1/2[11-1](112) slip in RuSi (#221) was studied in PBEsol on r2SCAN geometries (remark: not checked against measurements; the energy rises all the way to the end), where its unstable stacking fault energy (relaxed only along the normal) equals 1862 mJ/m². Within PBEsol on r2SCAN geometries, 1/2[1-10](110) slip in ZrN (#225) (3% out-of-plane compression, with work against the resulting constant stress counted in the energy) (remark: not checked against measurements) is found to have a unstable stacking fault energy (relaxed only along the normal) of 2156 mJ/m². 1/6[11-2](111) slip in AlP (#216) (glide-set plane) was studied in LDA on r2SCAN geometries (remark: not checked against measurements), where its unstable stacking fault energy (relaxed only along the normal) equals 1465 mJ/m² and its fault energy after the whole slip (relaxed only along the normal) equals 13.0 mJ/m². Glide by [001] on the (110) slip plane of NiGa (#221) was studied in r²SCAN (remark: not checked against measurements), where its unstable stacking fault energy (relaxed only along the normal) equals 779 mJ/m², its fraction of the slip at the energy's maximum (relaxed only along the normal) equals 0.5 and its greatest restoring stress (relaxed only along the normal) equals 9.37 GPa. Within PBEsol on r2SCAN geometries, slip by 1/2[1-11] on (110) in MoSi2 (I4/mmm) (between atomic planes 2.33 Å apart, under 3% tensile strain along the plane's normal, counting the work against that constant stress) (remark: not checked against measurements) is found to have a unstable stacking fault energy (also relaxed sideways) of 1865 mJ/m². Within HSE06 on r2SCAN geometries, slip by 1/2[1-10] on (111) in CdSe (F-43m) (in the shuffle set) (remark: not checked against measurements) is found to have a unstable stacking fault energy (relaxed only along the normal) of 536 mJ/m². Within r²SCAN, 1/3[11-20](0001) slip in WC (#187) (remark: not checked against measurements) is found to have a unstable stacking fault energy (relaxed only along the normal) of 4533 mJ/m², a fraction of the slip at the energy's maximum (relaxed only along the normal) of 0.5 and a greatest restoring stress (relaxed only along the normal) of 54.92 GPa. 1/6[11-2](111) slip in GaAs (#216) (slip between the narrowly spaced planes (glide set), 3% out-of-plane compression, p–V-type work against that constant normal stress counted) was studied in HSE06 on r2SCAN geometries (remark: not checked against measurements), where its unstable stacking fault energy (relaxed only along the normal) equals 1469 mJ/m² and its fault energy after the whole slip (relaxed only along the normal) equals 57.3 mJ/m². Slip by 1/6[11-2] on (111) in Ge (Fd-3m) (in the glide set, with 10×10²⁰ free holes per cm³) was studied in LDA on r2SCAN geometries (remark: not checked against measurements), where its unstable stacking fault energy (relaxed only along the normal) equals 1373 mJ/m² and its fault energy after the whole slip (relaxed only along the normal) equals 66.3 mJ/m². Within HSE06 on r2SCAN geometries, 1/6[11-2](111) slip in BN (#216) (glide set, free-hole concentration of 10×10²⁰ cm⁻³) (remark: not checked against measurements) is found to have a unstable stacking fault energy (relaxed only along the normal) of 3155 mJ/m² and a fault energy after the whole slip (relaxed only along the normal) of 204 mJ/m². Within LDA on r2SCAN geometries, slip by 1/3[1-100] on (0001) in ZnO (P63mc) (in the glide set) (remark: not checked against measurements) is found to have a unstable stacking fault energy (relaxed only along the normal) of 1062 mJ/m² and a fault energy after the whole slip (relaxed only along the normal) of 52.6 mJ/m². Slip by 1/3[2-1-10] on (0001) in Zr (P63/mmc) was studied in RPBE on r2SCAN geometries (remark: not checked against measurements), where its unstable stacking fault energy (relaxed only along the normal) equals 453 mJ/m². 1/2[1-10](111) slip in ZnS (#216) (glide-set plane) was studied in HSE06 on r2SCAN geometries (remark: not checked against measurements), where its unstable stacking fault energy (relaxed only along the normal) equals 2846 mJ/m². Within r²SCAN, 1/3[-12-10](10-10) slip in InAs (#186) (cut through the narrow interlayer gap, 1.24 Å wide) (remark: not checked against measurements) is found to have a unstable stacking fault energy (relaxed only along the normal) of 1491 mJ/m², a fraction of the slip at the energy's maximum (relaxed only along the normal) of 0.5 and a greatest restoring stress (relaxed only along the normal) of 16.29 GPa. Slip by 1/2[1-10] on (110) in BP (F-43m) was studied in LDA on r2SCAN geometries (remark: not checked against measurements), where its unstable stacking fault energy (relaxed only along the normal) equals 4831 mJ/m². Within RPBE on r2SCAN geometries, glide by [001] on the (110) slip plane of FeAl (#221) (remark: not checked against measurements; the true top may lie between two points) is found to have a unstable stacking fault energy (also relaxed sideways) of 743 mJ/m². Within r²SCAN, slip by 1/3[-12-10] on (10-10) in AlN (P63mc) (between atomic planes 1.75 Å apart, under 3% compressive strain along the plane's normal, counting the work against that constant stress) (remark: not checked against measurements) is found to have a unstable stacking fault energy (relaxed only along the normal) of 3019 mJ/m², a fraction of the slip at the energy's maximum (relaxed only along the normal) of 0.5 and a greatest restoring stress (relaxed only along the normal) of 31.04 GPa. Within HSE06 on r2SCAN geometries, 1/3[-12-10](10-10) slip in Si (#194) (cut through the narrow interlayer gap, 1.11 Å wide) (remark: not checked against measurements) is found to have a unstable stacking fault energy (also relaxed sideways) of 2156 mJ/m². 1/3[-1-123](11-22) slip in Be (#194) was studied in r²SCAN (remark: not checked against measurements), where its unstable stacking fault energy (relaxed only along the normal) equals 2129 mJ/m², its fraction of the slip at the energy's maximum (relaxed only along the normal) equals 0.69 and its greatest restoring stress (relaxed only along the normal) equals 28.20 GPa. 1/2[1-10](111) slip in Cu3Pd (#221) (cut between adjacent atomic planes with a spacing of 2.12 Å) was studied in PBEsol on r2SCAN geometries (remark: not checked against measurements), where its unstable stacking fault energy (also relaxed sideways) equals 275 mJ/m². 1/2[1-10](111) slip in ZnTe (#216) (shuffle-set slip, in-plane biaxial strain of −2% (negative = compressive)) was studied in HSE06 on r2SCAN geometries (remark: not checked against measurements), where its unstable stacking fault energy (relaxed only along the normal) equals 721 mJ/m². Within PBEsol on r2SCAN geometries, 1/3[-12-10](10-10) slip in Ti (#194) (remark: not checked against measurements) is found to have a unstable stacking fault energy (relaxed only along the normal) of 270 mJ/m². Within PBEsol on r2SCAN geometries, 1/2[1-10](111) slip in ZnSe (#216) (shuffle-type slip, interplanar direction extended by 3%, energy counted with the work against the fixed normal stress) (remark: not checked against measurements) is found to have a unstable stacking fault energy (relaxed only along the normal) of 798 mJ/m². Slip by [0001] on (10-10) in BeO (P63mc) (between atomic planes 1.55 Å apart) was studied in r²SCAN (remark: not checked against measurements; a relaxation didn't converge; the crystal came apart on this path, so it's no barrier to slip), where its unstable stacking fault energy (relaxed only along the normal) equals 3893 mJ/m², its fraction of the slip at the energy's maximum (relaxed only along the normal) equals 0.48 and its greatest restoring stress (relaxed only along the normal) equals 48.33 GPa. Within r²SCAN, glide by [100] on the (011) slip plane of WSi2 (#139) (slip between atomic layers 0.97 Å apart, 2% in-plane biaxial tension) (remark: not checked against measurements) is found to have a unstable stacking fault energy (relaxed only along the normal) of 1939 mJ/m², a fraction of the slip at the energy's maximum (relaxed only along the normal) of 0.5 and a greatest restoring stress (relaxed only along the normal) of 20.11 GPa. Within LDA on r2SCAN geometries, 1/2[1-10](111) slip in Pb (#225) (remark: not checked against measurements) is found to have a unstable stacking fault energy (also relaxed sideways) of 51.4 mJ/m². Slip by 1/3[1-100] on (0001) in SiC (P63mc) (6H polytype, in the glide set, under 2% tensile biaxial strain in the plane) was studied in PBEsol on r2SCAN geometries (remark: not checked against measurements), where its unstable stacking fault energy (relaxed only along the normal) equals 2668 mJ/m² and its fault energy after the whole slip (relaxed only along the normal) equals 2.7 mJ/m². Slip by 1/6[11-2] on (111) in Cu3Pt (Pm-3m) (between atomic planes 2.13 Å apart) was studied in LDA on r2SCAN geometries (remark: not checked against measurements), where its unstable stacking fault energy (relaxed only along the normal) equals 204 mJ/m² and its fault energy after the whole slip (relaxed only along the normal) equals 141 mJ/m². Within r²SCAN, slip by [001] on (110) in IrAl (Pm-3m) (under 2% compressive biaxial strain in the plane) (remark: not checked against measurements) is found to have a unstable stacking fault energy (relaxed only along the normal) of 1916 mJ/m², a fraction of the slip at the energy's maximum (relaxed only along the normal) of 0.5 and a greatest restoring stress (relaxed only along the normal) of 22.07 GPa. Within PBEsol on r2SCAN geometries, 1/3[-12-10](10-10) slip in Hf (#194) (3% out-of-plane compression, with work against the resulting constant stress counted in the energy) (remark: not checked against measurements) is found to have a unstable stacking fault energy (relaxed only along the normal) of 462 mJ/m². 1/6[11-2](111) slip in CdTe (#216) (glide set, free-hole concentration of 10×10²⁰ cm⁻³) was studied in PBEsol on r2SCAN geometries (remark: not checked against measurements), where its unstable stacking fault energy (relaxed only along the normal) equals 462 mJ/m² and its fault energy after the whole slip (relaxed only along the normal) equals 12.5 mJ/m². Slip by 1/3[-12-10] on (10-10) in InN (P63mc) (between atomic planes 2.04 Å apart, under 2% compressive biaxial strain in the plane) was studied in PBEsol on r2SCAN geometries (remark: not checked against measurements), where its unstable stacking fault energy (relaxed only along the normal) equals 1214 mJ/m².